Computed values

gaseous Sb(NHMe)3⁺, doublet, cation of: tris(methylamido)antimony
functional: ωB97X-D3(BJ)
net atomic charge of antimony in the Hirshfeld scheme: 0.63 e
least positive Hirshfeld charge on one methylamido ligand: 0.00 e
most positive Hirshfeld charge on one methylamido ligand: 0.37 e
spin population (Hirshfeld) of the antimony atom: 0.03
lowest Hirshfeld spin population on one methylamido ligand: 0.01
highest Hirshfeld spin population on one methylamido ligand: 0.95

wurtzite InN (P63mc), Bi on In's site
functional: DD-RSH-CAM
remark: this charge state isn't settled
shortest Bi–N bond length, q = +2: 2.12 angstrom
off-centre displacement of the Bi atom at charge +2: 0.01 angstrom

C interface diffusion at the Rh(111) ∥ TaN(0001) CSL interface (WC-type TaN, N termination), 16:13 heterointerface supercell, azimuthal angle 13.9°, misfit strain of 1.5% and 1.5% accommodated in TaN
functional: r2SCAN
remark: this method missed its lab check; an idealized interface
ΔE_sub of C relative to the most stable C state there: 0.00 eV
energy of C in the interstitial position above its ground-state configuration there: 0.12 eV

Sc(cyclo[CCHCHCHCH])(Me-amd)Cp adsorbed on Sc/Si-terminated ScSi(010) (axes c < a < b), Me-amd: N,N'-dimethylacetamidinate
functional: rev-vdW-DF2
remark: this method missed its lab check; an adsorbate's ring lies on the surface, and has nearly left its metal
formation energy ΔEf with respect to solid scandium and gaseous CH4, NH3 and H2: 9.96 eV

monoclinic ZrO2, N–Cl defect pair (N_O–Cl_O), charge -1, spin 1/2, on the O site with 4 Zr at a mean 2.21 Å and the O site with 3 Zr at a mean 2.09 Å, about C1 symmetry, nucleus: Zr with 7 O at 2.06 to 2.30 Å, 5.56 Å from the atom with the most spin
functional: PBEsol on HSE06 geometries
remark: not checked against measurements
⁹¹Zr quadrupole coupling constant CQ: -24.9 MHz

reactant complex of the gas-phase ligand exchange Cu(dmap)2 + Al(CH3)3 → Cu(dmap)(CH3) + Al(dmap)(CH3)2, doublet; dmap: 1-dimethylamino-2-propoxide
functional: PW6B95-D3(BJ)//ωB97X-D3(BJ)
remark: not checked against measurements
ΔH_298 with respect to the isolated reactants: -153.5 kJ mol⁻¹

reaction SiHCl3* → SiCl3* + H* on Si-terminated tetragonal MoSi2(112) precovered with 4.0 N(CH3)2 per nm², supercell area of 1.24 nm²
functional: harmonic transition-state theory on r2SCAN+rVV10//rev-vdW-DF2
remark: the same calculation in rev-vdW-DF2 missed its lab check on clean surfaces' barriers; the barrier may be too low, as DFT didn't follow the whole path; may be too fast, as any rise to the separated fragments isn't counted
log10 of the forward rate constant in s⁻¹ at 200 °C: 1.1
log10 of the forward rate constant in s⁻¹ at 300 °C: 3.1
log10 of the forward rate constant in s⁻¹ at 400 °C: 4.5
log10 of the probability of reaction per impinging gas molecule at 300 °C, provided the layer does not block it: -10.3

a-In-Zn-O (cation ratio In:Zn = 2:1), In atom (bonded to 6 O; 3.85 Å from the defect) at an O vacancy holding one H (charge -1; as H on metal; the missing O was bonded to 2 In and 1 Zn; nearest metals In at 1.4 Å, In at 2.0 Å, Zn at 3.1 Å, Zn at 3.2 Å and In at 3.7 Å)
functional: HSE06 on r2SCAN geometries
remark: such values missed their lab check, which had only other elements; a learned potential made the glass; metals trap two of the electrons, and in HSE06 such forms are almost never as stable as charge +1; includes a lasting rearrangement of the glass
C_Q (e²qQ/h) of ¹¹⁵In: -105 MHz

a-Ga-Zn-O (cation ratio Ga:Zn = 2:1), Ga atom (bonded to 5 O; 3.35 Å from the defect) at interstitial H (charge -1; as H on metal; nearest metals Ga at 1.6 Å, Zn at 1.8 Å, Ga at 3.0 Å, Ga at 3.1 Å and Ga at 3.2 Å)
functional: LAK on r2SCAN geometries
remark: such values missed their lab check; a learned potential made the glass; usually not the lowest form at this charge; includes a lasting rearrangement of the glass
C_Q(⁷¹Ga): -8.9 MHz

zinc blende InP (F-43m), vacancy–S defect pair (V_In–S_P), in the q = -2 charge state
functional: r2SCAN
remark: such values missed their lab check, which had only other elements; one k-point can split like atoms by about 0.3 eV
initial-state P 2p core-level shift (CLS) in binding energy vs. pristine bulk, mean over 3 atoms 2.9 Å from the defect centre: -1.00 eV
initial-state In 3d core-level shift (CLS) in binding energy vs. pristine bulk, mean over 3 atoms 3.2 Å from the defect centre: -0.13 eV
initial-state In 3d core-level shift (CLS) in binding energy vs. pristine bulk, mean over 2 atoms 4.2 Å from the defect centre: -0.61 eV
initial-state In 3d core-level shift (CLS) in binding energy vs. pristine bulk, mean over 4 atoms 4.3 Å from the defect centre: -0.61 eV
initial-state In 3d core-level shift (CLS) in binding energy vs. pristine bulk, mean over 3 atoms 5.1 Å from the defect centre: -0.64 eV

clean α-Al2O3(1-102) surface, ordered monolayer of the alcohol C10H5F17O (R-OH → RO* + H*, R = 1H,1H,2H,2H-perfluorodecyl, H* on a surface anion), coverage 3.08 molecules nm⁻², 3 per surface cell
functional: optB88-vdW on rev-vdW-DF2 geometries
remark: not checked against measurements
SAM formation energy per molecule vs the unfunctionalized surface and gas-phase precursor (negative if exothermic): -2.98 eV

HfO2:(Ca,Ta) in the polar Pca2₁ phase, on 3.12% and 6.25% of cation sites respectively, 0 GPa, Hf29Ta2CaO64 quasirandom supercell, single configuration
functional: r2SCAN+rVV10
remark: not checked against measurements
K_VRH: 223 GPa
Hill shear modulus, GH: 118 GPa

(0001)-oriented β-Si3N4 with 6.0 NH2 and 6.0 NH surface species per nm², band of the symmetric N-H stretch of NH2 bonded to Si (one mode per cell) at the reacting site after the step N-H* + HfI4 → N-HfI3* + HI, 1.5 nm² surface cell
functional: PBEsol
remark: the product may have lower forms
avg. bond length (stretching bonds): 1.022 angstrom

cleavage of SiH3N(CH3)2* into SiH2N(CH3)2* and H* on the (111) face of Ni/Si-terminated NiSi predosed with 1.9 acac per square nanometre, 1.54 nm² cell, acac: acetylacetonate
functional: r2SCAN+rVV10//rev-vdW-DF2
remark: the same calculation in rev-vdW-DF2 missed its lab check on clean surfaces' barriers; the saddle has no imaginary mode on a rigid slab
Ea,app (from the gas-phase reactant): -0.29 eV

amorphous Ga2O3 (a-Ga2O3), O atom (neighbours Ga at 1.87 Å (which has 4 O), Ga at 1.91 Å (3 O), Ga at 1.95 Å (5 O); 3.55 Å from the defect) at an O vacancy (charge 0; the missing O was bonded to 4 Ga; nearest metals Ga at 2.0 Å, Ga at 2.1 Å, Ga at 2.3 Å, Ga at 2.3 Å and Ga at 3.1 Å)
functional: r2SCAN
remark: not checked against measurements; a learned potential made the glass; with the core hole its sign may differ
ΔEB(O 1s, initial state) with respect to the pristine-film O average: -0.04 eV
O 1s binding energy shift without final-state effects, relative to the same atom in the absence of the defect: -1.10 eV

CH3C adlayer/Al-terminated D0₂₃-ZrAl3(110), supercell area of 1.47 nm²
functional: rev-vdW-DF2
remark: not checked against measurements; the surface itself rearranges
average formation energy per adsorbate at a coverage of 8.2 nm⁻², relative to gas-phase CH4 and H2: 2.34 eV
average formation energy per adsorbate at a coverage of 8.8 nm⁻², relative to gas-phase CH4 and H2: 2.42 eV
average formation energy per adsorbate at a coverage of 9.5 nm⁻², relative to gas-phase CH4 and H2: 2.49 eV
average formation energy per adsorbate at a coverage of 10.2 nm⁻², relative to gas-phase CH4 and H2: 2.57 eV

Si(100)-(2×1), with one H on each dimer atom, C atom (in C8H18N2Ni; bonded to 3 H and C; C-C 1.50 Å) of the adsorbed product of the step Si-H* + Ni(iPr-amd)2 → Si-Ni(iPr-amd)* + HiPr-amd (iPr-amd = N,N'-diisopropylacetamidinato), coverage 0.85 per nm²
functional: PBEsol ΔSCF on r2SCAN+rVV10 geometries
remark: not checked against measurements; the product may have lower forms
C 1s core-level shift with respect to C bound to 4 H atoms in gaseous CH4: -0.39 eV

the aqueous cleavage of the Si-Sb bond of SiH2(OH)-SbH2 (a cluster model of antimony-doped silicon) by HF2⁻ with NH4⁺, 3 further explicit waters, etchant at 1 mol/L, its parts already together, associative path
functional: LC-ωPBE-D3(BJ)/SMD//B3LYP-D4
remark: this method missed its lab check; the change with temperature is unreliable
lg(k/s⁻¹) per bond from Eyring theory at 80 °C and c(preassociated etchant) = 1 mol/L: 4.3

Ir(111) precovered with 5.0 C2H5/nm² and bearing adsorbed Ir(C2H4)2(acac), 1.61 nm² cell, acac: acetylacetonate
functional: RPBE//rev-vdW-DF2
remark: the same calculation in rev-vdW-DF2 missed its lab check on clean surfaces; it may split as it lands; it binds differently on the clean surface
adsorption energy penalty vs. the clean surface (positive = weaker binding): 0.14 eV

clean Ge(111)-2×2 with adatoms, reaction SiH2Br2(g) → SiH2Br* + Br* (dissociative adsorption; SiH2Br goes to the Ge rest atom and Br to the Ge adatom) at an adatom and the nearest rest atom (bare Ge and bare Ge), 1.66 nm² cell
functional: RPBE//r2SCAN+rVV10
remark: not checked against measurements
pre-reaction adsorption energy, negative when bound: 0.25 eV
ΔE_rxn from the separated reactants to the product: -0.50 eV

monoclinic HfO2, space group P21/c, doped with potassium (6.25% of cation sites) and containing 4.69% compensating oxygen vacancies, 0 GPa, Hf30K2O61 quasirandom supercell, single configuration
functional: r2SCAN+rVV10
εr^S (static, mean): 16.7
lowest principal low-frequency permittivity at constant strain, electronic plus ionic: 14.3
intermediate principal static dielectric constant (strain-clamped): 17.9
largest eigenvalue of the static dielectric tensor at fixed strain: 18.0

MgZnSe2 (P-4m2), P on Mg's site, an ordered alloy
functional: HSE06
emission FWHM at room temperature for hole capture in charge state 0: 0.52 eV

amorphous Hf2Si2O5N2, reaction Si-N + H2 → Si-H + H-N of one molecule with one Si-N bond, at one 1.68 Å bond picked as typical, with the attacked Si bonded to 2 O and 2 N, and the leaving N to 2 Si and 1 Hf at angles of 126° and 134° to the bond
functional: r2SCAN+rVV10
remark: this method missed its lab check on reaction energies; a learned potential made the glass; the search is unsure in glasses with a metal; the attacked bond doesn't fully break
E(product) − E(empty glass) − E(free molecule): 1.38 eV

wurtzite AlN, H–Hf defect pair (H_i–Hf_Al), charge 0, Cs symmetry, local vibrational mode: the 3rd highest of 3
functional: RPBE at r2SCAN's lattice
harmonic wavenumber ν̃: 1259 cm-1